## TaV2Sb (P4_2/mmc, No. 131)
r²SCAN results
N(EF) with SOC: 0.34 per eV per atom

## Ce2Th2Te7 (Cm, No. 8)
r2SCAN+rVV10 results
N(EF) with SOC: 0.04 per eV per atom

## Ti2Pt (I4/mmm, No. 139)
r²SCAN results
N(EF) with SOC: 0.52 per eV per atom
spin-orbit-corrected cohesive energy E_coh: 5.56 eV/atom

## Pt2MnIn (I4/mmm, No. 139)
r²SCAN results
N(EF) with SOC: 0.31 per eV per atom

## TaV2Co5 (I4/mmm, No. 139)
r²SCAN results
N(EF) with SOC: 0.74 per eV per atom
spin-orbit-corrected cohesive energy E_coh: 5.07 eV/atom

## Na2FeIrO6 (Cm, No. 8)
r2SCAN+U results
N(EF) with SOC: 0.36 per eV per atom

## Fe2TaIn (Fm-3m, No. 225)
r²SCAN results
N(EF) with SOC: 0.37 per eV per atom

## RbTl2Cu2Br7 (R32, No. 155)
r2SCAN+rVV10 results
N(EF) with SOC: 0.51 per eV per atom